{"formula": "m-phase HfO₂(001) on an amorphous SiO₂ layer", "case": "O atom (bonded to 1 Si at 1.63 Å and 2 Hf at 2.02 to 2.35 Å; 3.3 Å from the defect's centre; at the interface) at an O vacancy (charge -1; spin moment 1 μB; 0.2 Å into the monoclinic HfO2 from the interface) in a stack", "xc": "PBEsol ΔSCF on HSE06 geometries", "remark": "atoms' shifts narrowly missed their lab check; one small model of the interface; the mean of any spin-split line", "O 1s core-level shift relative to the mean binding energy inside the defect-free monoclinic HfO₂ [eV]": 0.03}
{"formula": "adsorbed layer of H atoms on Si/Ti-terminated Ti₅Si₃(0001)", "case": "simulation cell of 1.44 nm² in the surface plane", "xc": "rev-vdW-DF2", "remark": "not checked against measurements; lies above a mixture of thinner and denser layers in rev-vdW-DF2; the program warned about an electronic state", "mean formation energy per adsorbate at 10.4 per nm², against H₂(g) [eV]": -0.50, "mean formation energy per adsorbate at 16.7 per nm², against H₂(g) [eV]": -0.35}
{"formula": "gas-phase dissociative electron attachment e⁻ + CoMe(CO)2 → CoMe(CO)⁻ + CO", "xc": "B2GP-PLYP-D3(BJ)//ωB97X-D3(BJ)", "remark": "not checked against measurements", "thermochemical onset at 0 K [eV]": 0.42}
{"formula": "the gas-phase addition MoOCl4 + N2H4 → Mo(NH2NH)(OH)Cl4", "xc": "transition-state theory with Eckart tunneling on r2SCAN-D4//ωB97X-D3(BJ)", "remark": "not checked against measurements; may be far slower at low pressure", "log10 k_HPL at 100 °C (k in cm³/molecule/s)": -18.8, "log10 k_HPL at 200 °C (k in cm³/molecule/s)": -18.2, "log10 k_HPL at 300 °C (k in cm³/molecule/s)": -17.6, "log10 k_HPL at 400 °C (k in cm³/molecule/s)": -17.2}